Formula  Space group  Method  Remark  Relative energy E_rel (reference: I4/mmm structure) [meV atom⁻¹]
monoclinic niobia  P2/m, No. 10  r2SCAN  doubtful: it includes the strain energy of another functional's geometry  -136.3
orthorhombic tantalum(V) oxide  Cmmm, No. 65  MACE-MPA-0 (machine-learned potential)  -  -124.2